Calculated properties

We ran r²SCAN+rVV10 on the etch step (*Si)(*SiH)SiI2 → the surface without it + SiI2(g) (SiI2 leaving; once the site has reacted with 1 HI) on H-terminated Si(110) (one H per surface Si atom) (simulation cell of 1.25 nm²) and found that its ΔZPE for the barrier (transition state minus initial state) is -0.06 eV and its zero point correction to the reaction energy (separated products) is -0.04 eV.